Simulation summary

| Formula | Space group | Case | Method | Remark | Result |
|---|---|---|---|---|---|
| interstitial O in amorphous Ga2O3 | - | at a site where it rests at charge 0 as a peroxide ion, with O bonded to Ga at 1.97 Å, Ga at 2.01 Å, and O bonded to Ga at 1.88 Å, Ga at 2.12 Å | HSE06 (relaxed in HSE06) | a learned potential made the glass; not checked against measurements, and a related check on crystals missed; one site in one model | correlation energy U -1.04 eV |
| gas-phase reaction Ni(PMe3)2 → Ni(PMe3) + PMe3 | - | - | PBE0-D3(BJ) | this method missed its lab check; a ground state's spin is unsure | bond dissociation enthalpy (BDE) at 298 K 179.2 kJ mol⁻¹; reaction entropy at 298 K and 1 bar 164 J/(mol K) |
| P42/nmc-phase ZrO<sub>2</sub> whose cation sites are 6.25% Y and whose O sites are 1.56% vacant, the vacancies compensating the dopant | - | film constrained in plane to the (001) net of the polar phase, biaxially strained by -3%, own lowest-energy orientation, alloy modeled by one Zr<sub>30</sub>Y<sub>2</sub>O<sub>63</sub> SQS | r2SCAN+rVV10 | not checked against measurements | calculated energy gap (counting any defect levels) 4.31 eV |
| wurtzite AlN with Ga on 8.33% of the cation sites | - | stress-free, one quasi-random Al44Ga4N48 cell | DFT-LDA | - | a-axis lattice constant 3.093 Å; lattice constant c 4.965 Å |
| (111)-oriented CoSi<sub>2</sub> with a bare surface ending in the atomic planes Si, Co, Si | - | Si atom (in C8H21N2Si; bonded to H and 2 N, and to Co of the surface) of reacted SiH2(NHtBu)2 (split into C8H21N2Si (on Co and Si) and H (on Co and Si)), at a coverage of 0.91/nm² | RPBE ΔSCF on r2SCAN+rVV10 geometries | its lab check passed, but had no case like this; other products may be lower | Si 2p3/2 core-level binding energy (CLBE, Fermi-level reference, aligned to one measured peak) 100.33 eV; Si 2p3/2 core-level shift with respect to the substrate line 0.83 eV |
| amorphous HfO2 with 6.7 OH per nm² | - | reaction O-H* + SiMe2(NMe2)2 → O-SiMe2(NMe2)* + HNMe2 (SiMe2(NMe2)2 = bis(dimethylamino)dimethylsilane), 1.19 nm² cell | optB88-vdW//r2SCAN+rVV10 | r2SCAN+rVV10 missed its lab check on barriers; one patch of a glass that a learned potential made | ΔE‡ (from the adsorbed state) 0.65 eV; TS energy relative to separated reactants -0.61 eV |
| Σ19 (116)[1-10] symmetric tilt grain boundary in CsCl-type IrAl | - | - | r2SCAN meta-GGA | not checked against measurements | grain boundary energy per unit area 1.306 J/m^2; area-normalized excess volume 0.43 Å |
| tetragonal (P42/nmc) Hf0.5Zr0.5O2 with V on 12.5% of the cation sites and N on 6.25% of the anion sites | - | stress-free, one quasi-random Hf14Zr14V4O60N4 cell | HSE06 hybrid DFT | not checked against measurements; the tetragonal cell is distorted, and is tetragonal only on average | calculated energy gap (counting any defect levels) 3.82 eV |
| Si<sub>0.5</sub>Ge<sub>0.5</sub>(100)-(2×1) slab with every dimer atom bonded to a single Cl | - | etch step (*Ge)(*GeCl)(*Si)SiCl + Cl(g) → (*Ge)(*Si)SiCl2 + *GeCl• (Cl• breaking the Si-Ge dimer bond, from the Si side), 1.22 nm² slab cell | r2SCAN+rVV10 | not checked against measurements; one random arrangement of the alloy; without the halogen atom's spin-orbit coupling | adsorption energy before reaction (negative if bound) -0.26 eV; E(product) − E(separated reactants) -1.91 eV |
| p(2×2) asymmetric-dimer reconstruction of clean Si(100) | - | Cl atom (in Cl2HSi; bonded to Si; one of 2 alike) of reacted SiHCl3 (split into Cl2HSi (on Si) and Cl (on Si)), at a coverage of 0.85/nm² | r2SCAN ΔSCF on r2SCAN+rVV10 geometries | not checked against measurements; other products may be lower | ΔE<sub>B</sub>(Cl 2p3/2) relative to Si-bonded Cl in SiHCl<sub>3</sub> gas -1.80 eV; initial-state term of ΔE<sub>B</sub>(Cl 2p3/2) relative to Cl attached to Si in SiHCl<sub>3</sub> gas 0.03 eV; final-state component ΔE<sub>final</sub> of the Cl 2p3/2 shift from Cl bonded to Si in SiHCl<sub>3</sub> gas -1.83 eV |
| regular Si atom (as a self-trapping site) near the interface of monoclinic HfO2(001) on amorphous SiO2 | - | 0.6 Å from interface 1 in a-SiO<sub>2</sub>, coordinated by 4 O | HSE06 hybrid DFT | one site in one model; a metastable level; the carrier is trapped on other atoms nearby; this method missed its lab check; includes rebonding | optical level for charge +2 to +1, above the valence-band maximum of monoclinic HfO<sub>2</sub> 5.56 eV; lattice relaxation energy following the vertical +2 → +1 transition 4.24 eV; ΔQ between the relaxed geometries of charge states +2 and +1 4.4 amu^½ Å |
| oxygen vacancy in amorphous In–Ga–O (In:Ga = 1:2) | - | simulation cell of 180 atoms, sample ID 7 | r2SCAN + transition-state theory | a learned potential made the glass; not checked against measurements | E<sub>a</sub>(D) of the defect (q = +2, 100–400 °C) 1.75 eV; log10 D<sub>0</sub> (cm²/s), q = +2, 100–400 °C -1.5 |
| single hafnium adatom on suspended monolayer SnS<sub>2</sub> (1T polytype) without defects | - | - | RPBE on r2SCAN+rVV10 geometries | not checked against measurements; assumes that the spin changes freely | barrier to cross the sheet from its most stable binding site 3.78 eV |
| one Ta atom on free-standing monolayer GaS with one S vacancy in the upper face | - | - | rev-vdW-DF2 on r2SCAN+rVV10 geometries | not checked against measurements; the top is a crossing of two electronic states; a trap on the path costs more to leave; from below, a trap on the path costs more to leave; assumes that the spin changes freely; this method shows no barrier at that structure | ΔE‡ for upward passage through the sheet, relative to the landing site on the lower face -0.10 eV |
| amorphous InGaO_x (In/Ga = 3/1) | - | O atom (neighbours In at 2.02 Å (which has 4 O), In at 2.10 Å (6 O), In at 2.12 Å (4 O); 3.11 Å from the defect) at an O vacancy (charge +1; the missing O was bonded to 3 In and 1 Ga; nearest metals In at 2.1 Å, In at 2.1 Å, Ga at 2.4 Å, In at 2.6 Å and In at 3.6 Å) | HSE06 on r2SCAN geometries | a learned potential made the glass; it may ionize in a larger cell; this form is never the stable one in HSE06 | s-orbital spin population in the atom's PAW sphere 0.005 electrons; p component of the local spin magnetization in the PAW sphere 0.034 electrons |
| substitutional W on the Ru site at the Σ3 (111)[1-10] symmetric tilt grain boundary of CsCl-type RuAl | - | one impurity atom per 0.62 nm² | RPBE | not checked against measurements; the fracture surfaces are metastable | effect of solute on work of separation, per solute atom, Rice-Wang (positive = cohesion-enhancing, negative = embrittling), without solute rearrangement to other surface sites -0.02 eV |
| gaseous BEtCl2 | - | name: dichloro(ethyl)borane | ωB97M-V//ωB97X-D3(BJ) | not checked against measurements; the ion is at best metastable | adiabatic EA -0.04 eV; first VDE of the corresponding monoanion 1.06 eV |
| Al-doped monoclinic ZrO<sub>2</sub> (P21/c) with Al on 6.25% of cation sites and charge-compensating vacancies on 1.56% of O sites | - | film constrained in plane to the (001) net of the polar phase, biaxially strained by +3%, own lowest-energy orientation, alloy modeled by one Zr<sub>30</sub>Al<sub>2</sub>O<sub>63</sub> SQS | r2SCAN+rVV10 | - | ECN of Al 5.0; average bond distance of Al to its bonded neighbors 1.915 Å; ECN of Zr 6.4; average bond distance of Zr to its bonded neighbors 2.136 Å; ECN of O 3.3; average bond distance of O to its bonded neighbors 2.122 Å |
| dissociation of adsorbed SiFN(CH<sub>3</sub>)<sub>2</sub> into adsorbed N(CH<sub>3</sub>)<sub>2</sub> and SiF on the Si-terminated Mo<sub>3</sub>Si(110) surface | - | - | optB88-vdW//rev-vdW-DF2 | not checked against measurements | energy of reaction with all species adsorbed separately 0.43 eV |
| bare Rh(111) | - | surface Rh atom (bonded to 9 Rh, and to N and Hf of the adsorbate; 0.2 Å above the adsorbate-free surface's top heavy atom; one of 2 alike) beside the adsorbed product of the step Hf(NMe2)4 → Hf(NMe2)3* + NMe2*, coverage 1.01 per nm² | r2SCAN+rVV10 | the product may have lower forms | minimum Rh–Rh bond length 2.63 Å; upper end of the Rh–Rh bond-length range 2.85 Å; Rh–N bond length to the adsorbate 2.23 Å; Rh–Hf bond length to the adsorbate 2.76 Å |
| gas-phase ion-pair formation e⁻ + AlMe(NMe2) → AlMe⁺ + NMe2⁻ + e⁻ | - | - | ωB97M-V//ωB97X-D3(BJ) | not checked against measurements | thermodynamic threshold (T = 0 K) 9.48 eV |
| amorphous phase of In-Ga-Zn-O with 1:3:6 cation stoichiometry | - | In atom (neighbours O at 2.08, 2.14, 2.16, 2.18 and 2.19 Å; nearest metal Zn at 2.93 Å; 3.89 Å from the defect) at an O vacancy holding one H (charge 0; as H on metal; the missing O was bonded to 1 In and 2 Zn; nearest metals Zn at 1.8 Å, In at 2.2 Å, Zn at 2.5 Å, Zn at 2.8 Å and Zn at 3.0 Å) | LAK on r2SCAN geometries | a learned potential made the glass; it may ionize in a larger cell; this form is never the stable one in HSE06 | s-orbital spin population in the atom's PAW sphere 0.003 electrons; p component of the local spin magnetization in the PAW sphere 0.002 electrons; d-projected spin population within the atomic PAW sphere 0.003 electrons |
| diamond (C) | - | Hg<sub>C</sub>, minimum-energy configuration at every charge state | DD-r2SCAN | the spin is unsure | minimum principal component of the elastic dipole tensor for q = 0 (positive = expansive) 43.8 eV; second-largest principal component of the elastic dipole tensor for charge state 0 (positive if the defect expands the lattice) 44.2 eV; maximum eigenvalue of the elastic dipole tensor P<sub>ij</sub> for q = 0 (positive = expansive) 60.0 eV |
| HfO<sub>2</sub> (polar orthorhombic Pca2₁) doped with Ca on 3.12% of the cation sublattice and charge-balanced by vacancies on 1.56% of O sites | - | biaxially strained (+3%) (111) film, one Hf<sub>31</sub>CaO<sub>63</sub> special quasi-random supercell, monodomain state, direction 1 the long axis and direction 3 the polar axis, with P measured from fluorite | r2SCAN+rVV10 | not checked against measurements | elastic constant C<sub>11</sub> 232 GPa; elastic constant C<sub>22</sub> 370 GPa; elastic constant C<sub>33</sub> 374 GPa; elastic constant C<sub>23</sub> 108 GPa; elastic constant C<sub>13</sub> 55 GPa; elastic constant C<sub>12</sub> 86 GPa |
| amorphous In-Ga-Zn oxide (In:Ga:Zn = 4:2:3) | - | In atom (neighbours O at 2.04, 2.08, 2.10, 2.11 and 2.25 Å; nearest metal Zn at 3.11 Å; 5.04 Å from the defect) at an O vacancy (charge +1; the missing O was bonded to 1 In, 1 Ga and 1 Zn; nearest metals Ga at 1.9 Å, Zn at 2.4 Å, In at 2.5 Å, Zn at 2.9 Å and In at 3.5 Å) | HSE06 on r2SCAN geometries | a learned potential made the glass; it may ionize in a larger cell; this form is never the stable one in HSE06 | s-orbital spin population in the atom's PAW sphere 0.005 electrons; p component of the local spin magnetization in the PAW sphere 0.002 electrons; d-projected spin population within the atomic PAW sphere 0.001 electrons |
| amorphous Si<sub>28</sub>B<sub>24</sub>N<sub>54</sub>C<sub>8</sub>H<sub>10</sub> cell representing SiBCN with 8 at.% H | - | one He atom, at the bottleneck of one simulation cell, in a ring of 4 Si, 5 B and 9 N atoms, centered 1.82 Å from the nearest atom of the unperturbed glass, shortest contact He–H 1.91 Å | r2SCAN on r2SCAN+rVV10 geometries | not checked against measurements; the glass is a bond-switching model | activation energy for permeation, from the gas phase to the top of the easiest path through the glass 0.15 eV; diffusion barrier (highest point on the lowest-barrier path through the glass, relative to the lowest-energy site) 0.15 eV |
| 4H-SiC | - | P<sub>Si</sub>-O<sub>C</sub> pair, 4H polytype, charge +2, spin 1/2, on the hexagonal site of C and the quasi-cubic site of Si, about Cs symmetry, nucleus: C with 4 Si at 1.88 to 1.89 Å, 4.58 Å from the atom with the most spin | PBEsol on HSE06 geometries | - | ¹³C isotropic hyperfine parameter a<sub>iso</sub> 12.0 MHz; anisotropic ¹³C HFC A<sub>aniso</sub> (A∥ = A<sub>iso</sub> + 2A_aniso) 2.26 MHz; net spin within the atom's Voronoi cell 0.022 electrons |
| α-quartz SiO<sub>2</sub> | P3<sub>2</sub>21 | Zn<sub>Si</sub>, μ<sub>tot</sub>(q = +1) = 1 μB, μ<sub>tot</sub>(q = 0) = 0 μB, q = +1 in a metastable atomic configuration | HSE06 hybrid DFT | it has rearranged away from the named sites; the same atoms are lower as another defect; such values missed their lab check | Franck–Condon shift d<sub>FC</sub> in charge state +1, from the geometry of charge state 0 0.99 eV; Franck–Condon shift d<sub>FC</sub> in charge state 0, from the geometry of charge state +1 1.69 eV |
| gaseous HfCl | - | name: hafnium monochloride | ωB97M-V without VV10//ωB97X-D3(BJ) | not checked against measurements | α<sub>iso</sub> (static, electronic) 14.1 Å³ |
| the reaction CHCHCHCHCCHC* + O* → CCHCHCHCCHC* + OH* on Ir(111) | - | - | optB88-vdW//rev-vdW-DF2 | the same calculation in rev-vdW-DF2 missed its lab check | activation barrier with respect to the separately adsorbed reactants 1.59 eV |
| one additional O atom incorporated in an amorphous Ru<sub>70</sub>Ta<sub>30</sub> matrix | - | in one cell, at the most stable site, with nearby atoms Ta 2.06, Ta 2.07, Ta 2.13, Ru 2.14, Ru 2.23 Å away | r2SCAN meta-GGA | a learned potential made the glass | wavenumber of the lowest of three localised oxygen modes in a rigid host 326 1/cm; O vibrational frequency (host atoms fixed, middle of three modes) 475 1/cm; highest of the three O vibrational frequencies with host atoms fixed 505 1/cm |
| hydroxylated monoclinic ZrO2(-111), with 4.5 bridging OH per nm² | - | reaction O-H* + Mo(NMe2)4 → O-Mo(NMe2)3* + HNMe2 (Mo(NMe2)4 = tetrakis(dimethylamido)molybdenum), 1.33 nm² cell | optB88-vdW//r2SCAN+rVV10 | r2SCAN+rVV10 missed its lab check on barriers; a lower path may exist; its electronic state is in doubt | TS energy relative to separated reactants -0.93 eV |